First-principles data

a dielectric-dependent hybrid + spin-orbit coupling gives AgNbO3/NaNbO3 on CaHfO3(001) a hole barrier from the first layer into the second of 0.655 eV, a calculated first layer's gap of 2.25 eV and a calculated second layer's gap of 3.16 eV.
r²SCAN+rVV10 gives P4/nmm ZrS(001) on Cmcm CaSO4(010) a shortest distance across of 2.69 Å and an interface dipole of 0.385 eV.
r²SCAN+rVV10 gives P4/mmm MnIr(101) on I4/mcm FeSn2(110) a work of separation of 2.76 J/m², a shortest distance across of 2.60 Å and a contact potential of 0.542 eV.
r²SCAN+rVV10 predicts that hexagonal NiAs(10-10) on top of rhombohedral Ga2O3(01-12) (remark: this method failed a lab check: work of separation) has a work of separation of 0.703 J/m².
a dielectric-dependent hybrid + spin-orbit coupling gives a KNbO3/CaSnO3 heterostructure grown on SrTiO3(001) (remark: this method failed a lab check: barrier for electrons) an electron barrier from the first layer into the second of 1.52 eV.
r²SCAN+rVV10 with HSE06 band edges predicts that cubic SiC2N4(100) grown on monoclinic Ba3P14(010) has a valence offset (film less substrate) of -1.65 eV and a conduction offset (film less substrate) of 1.48 eV.
r²SCAN+rVV10 with HSE06 band edges gives Fd-3m ZnGa2O4(100) on I-42d AgGaS2(101) a valence offset (film less substrate) of -2.12 eV and a conduction offset (film less substrate) of 0.0316 eV.
r²SCAN gives orthorhombic YTaN2 (#62) an energy given off on taking up solid Cu of 0.00 eV per Cu atom and a mass that the first step takes up as Cu of 0.0 %.